formula	theory	remark	result
symmetric Σ17 (334) [1-10] tilt grain boundary in face-centered cubic aluminum	PBEsol	the same calculation in r2SCAN missed its lab check	grain boundary energy 0.430 J/m²
Σ39 (752)[-111] symmetric tilt grain boundary in fcc Cu	r²SCAN	this method missed its lab check	grain boundary energy 0.961 J/m²; excess volume per area 0.29 Å